Simulation summary

compound; space group; theory; remark; magnetic moment [μB per atom]
Mo₇OsS₁₆; Amm2; r²SCAN+rVV10; -; 0.00
BaBeFO₄P; Cc; r2SCAN; -; 0.00
CuKO₂Tl₂; Pnnm; r²SCAN+rVV10; -; 0.00
AlCuLa₂; P2₁/m; r2SCAN; -; 0.00
O₃₂RuSi₇Sr₁₆; P1; r²SCAN0; -; 0.00
Ca₂CrNbO₆; P2₁/c; PBEsol; -; 0.00
H₂NaPd; P4/mmm; r2SCAN; -; 0.00
AlAsGaP; Pmm2; r²SCAN+rVV10; -; 0.00
Ir₂Mg₃O₉; R3̄c; r2SCAN; -; 0.00
Ho₃Pd₇Si₄; C2/m; r2SCAN; 4f moments left out; 0.00
Bi2Fe4O9; Pbam; HSE06; -; 0.00
C₂ZnZr₄; Cmcm; r2SCAN; -; 0.00
L12 AlCu₃; -; revTPSS; -; 0.00
As₄CdIn₂Sn; I4̄2m; HSEsol; -; 0.00
Ag(C6H6)(ClO4); Cmcm; r²SCAN+rVV10; -; 0.00
Ba₃CoO₅; I4/mcm; r2SCAN; -; 0.00
Mg₃SSe₂; Cc; r²SCAN+rVV10; -; 0.00
Ge₇O₃₂SiZr₈; I4̄; HSE06; -; 0.00
Hg2GeSiP4; I-4; HSE06; -; 0.00
Au₂CdS₃SeSn; Cm; r²SCAN+rVV10; -; 0.00
Pt₂Ta; Cmcm; r2SCAN; -; 0.00
InO₁₉Ta₇; P6̄c2; HSE06; -; 0.00
2H-BaMnO₃; P6₃/mmc; HSE06; -; 0.00
LiO₃RbZn₂; P4₂/mnm; r2SCAN; -; 0.00